Simulation summary

AgInS₂(101)/Ca₅P₃O₁₂F(112̄0) interface; r²SCAN+rVV10 with HSE06 band edges; hole barrier from AgInS₂ into Ca₅P₃O₁₂F: 2.68 eV; electron barrier from Ca₅P₃O₁₂F into AgInS₂: -3.41 eV
HfSi₂/CdS(101̄0) metal-semiconductor junction; r²SCAN; interface energy: -0.57 J m-2
Bi/SiGe(100) metal-semiconductor junction; r²SCAN; interface energy: 0.53 J m-2
trigonal La₂O₃(0001)/MgSiAs₂(110) interface; r²SCAN+rVV10 with HSE06 band edges; hole barrier from La₂O₃ into MgSiAs₂: -1.88 eV; electron barrier from MgSiAs₂ into La₂O₃: 1.64 eV
Ti3Au on O-terminated diamond(001); r²SCAN with HSE06 band edges (remark: this method failed its lab check); ΦBn: 2.98 eV; ΦBp: 2.32 eV
tetragonal GeO₂(100)/BaAgP(101̄0); r²SCAN+rVV10; work of interfacial separation: 0.74 J m-2; d_min (film–substrate): 2.34 angstrom; interface dipole (ID): 2.22 eV
NiSi₂(110)/cubic BN(110) stack; r²SCAN+rVV10 with HSE06 band edges (remark: this method failed a lab check: a barrier's change between two metals on one substrate); ΦBn: 2.14 eV; ΦBp: 3.65 eV
ZrSi₂(010)/MgCN₂(011̄2) stack; r²SCAN+rVV10 with HSE06 band edges (remark: this method failed a lab check: a barrier's change between two metals on one substrate); ΦBn: 1.23 eV; ΦBp: 3.80 eV
Pm-3m LaSn3(111) on Fm-3m Na2S(111); r²SCAN+rVV10 (remark: this method failed a lab check: work of separation); work of interfacial separation: 0.39 J m-2
R-3m LaCuO2(01-12) on P4/nmm LaOF(100); r²SCAN+rVV10; work of interfacial separation: 0.74 J m-2; d_min (film–substrate): 2.43 angstrom; interface dipole (ID): 0.56 eV
Pb on AlAs(110); r²SCAN with HSE06 band edges (remark: this method failed a lab check: a barrier's change between two contacts on one III–V crystal; this method failed a lab check: a barrier's change between two nitrides or other such compounds on Si or Ge); ΦBn: 1.06 eV; ΦBp: 0.93 eV
ThGe(100)/BaZnF₄(010); r²SCAN+rVV10; d_min (film–substrate): 2.45 angstrom; interface dipole (ID): 1.22 eV